Simulation summary

| Formula | Space group | Case | Functional | Remark | Result |
|---|---|---|---|---|---|
| ε-HfH2 | I4/mmm | - | PBEsol+SOC | - | Tc (μ* = 0.10) 0.00 K; Tc (μ* = 0.16) 0.00 K |
| NdNbO4 (neodymium niobate) | #15 | 300 K | r2SCAN meta-GGA | - | median mean free path of heat carriers 12 nm; thermal-conductivity-weighted median phonon group velocity 2.9 km/s; κ-weighted median phonon relaxation time 3.9 ps |
| Al1 Au2 Cu1 | #225 | - | r2SCAN meta-GGA | - | highest phonon frequency ω_max 254 cm⁻¹ |
| N2 S1 Se2 Y4 | #12 | 300 K | r2SCAN meta-GGA | - | 50% thermal conductivity accumulation frequency 60 cm⁻¹; 90% thermal conductivity accumulation frequency 158 cm⁻¹ |
| As1 Ba1 Mg1 P1 Sr1 | #36 | - | r2SCAN meta-GGA | - | refractive index for polarisation parallel to the a-axis 2.752; refractive index for light polarized along the b axis 2.733; n (E ∥ c) 2.731 |
| Gd1 Li1 O2 | #62 | - | r2SCAN meta-GGA | - | minimum lithium–oxygen bond distance d_min 1.90 Å; minimum gadolinium–oxygen bond distance d_min 2.24 Å |
| Al1 N1 O1 Zn1 | #26 | - | r2SCAN meta-GGA | - | k²_max (thickness-shear mode) 7.3 %; maximum e31,f 1.01 C/m²; highest piezoelectric harvester figure of merit 13.6 GPa |
| Ga1 Mg23 Y6 | #225 | - | r2SCAN meta-GGA | - | high-energy cut-off of the phonon spectrum 40 meV |
| Ag1 Ba3 O6 Sb1 | #167 | - | r2SCAN meta-GGA | - | phonon free energy at 50 K 46 meV per atom; phonon free energy at 100 K 43 meV per atom; phonon free energy at 200 K 27 meV per atom; phonon free energy at 298 K 1 meV per atom; phonon free energy at 600 K -116 meV per atom; phonon free energy at 1000 K -328 meV per atom |
| Be1 Hg1 Se2 | #33 | - | r2SCAN meta-GGA | - | energy above the ground-state hull 30 meV per atom; crystal binding energy relative to isolated atoms 2.90 eV atom⁻¹; ρ 6.81 g/cm³; formation energy with SOC -0.577 eV atom⁻¹ |
| As1 N1 Sr4 Te1 | #63 | conduction electrons | r²SCAN+SOC | The undoped crystal's own electrons and holes change the coefficient by 10 μV/K or more up to 10¹⁸ per cm³ at 900 K, and the second set's often at heavier doping and lower temperature too. Those values hang on the gap, and on giving electrons and holes the same relaxation time. r2SCAN usually makes a gap too narrow. HSE06 gives these bands a gap of 1.13 eV | max. power factor/τ (T = 300 K) 2.8 ×10¹⁰ W/(m K² s); max. power factor/τ (T = 600 K) 7.5 ×10¹⁰ W/(m K² s); max. power factor/τ (T = 900 K) 13 ×10¹⁰ W/(m K² s) |
| Ge1 O4 Pt1 | #12 | conduction electrons | r²SCAN+SOC | - | S (900 K, doping 1e+18 cm⁻³) -672 μV/K; S (900 K, doping 1e+19 cm⁻³) -475 μV/K; S (900 K, doping 1e+20 cm⁻³) -287 μV/K; S (900 K, doping 1e+21 cm⁻³) -154 μV/K |